We ran r2SCAN+rVV10 on polar orthorhombic (Pca21) ZrO2 with Gd on 6.25% of the cation sites and compensating vacancies on 1.56% of the O sites ((111) film at -1% biaxial strain, one quasi-random Zr30Gd2O63 cell) and found that its average effective coordination number of Gd is 7.0, its d<sub>mean</sub>(Gd), bond length is 2.320 Å, its average effective coordination number of Zr is 6.6, its d<sub>mean</sub>(Zr), bond length is 2.137 Å, its average effective coordination number of O is 3.4 and its d<sub>mean</sub>(O), bond length is 2.143 Å.
We ran r2SCAN+rVV10 on vacancy-compensated Gd-doped Pca2₁ Hf<sub>0.5</sub>Zr<sub>0.5</sub>O<sub>2</sub>, Gd on 6.25% of cation sites and vacancies on 1.56% of O sites ((001) film, ε<sub>xx</sub> = ε<sub>yy</sub> = -1%, single SQS cell (Hf<sub>15</sub>Zr<sub>15</sub>Gd<sub>2</sub>O<sub>63</sub>)) and found that its average effective coordination number of Gd is 6.4, its d<sub>mean</sub>(Gd), bond length is 2.286 Å, its average effective coordination number of Hf is 6.7, its d<sub>mean</sub>(Hf), bond length is 2.124 Å, its average effective coordination number of Zr is 6.6 and its d<sub>mean</sub>(Zr), bond length is 2.134 Å.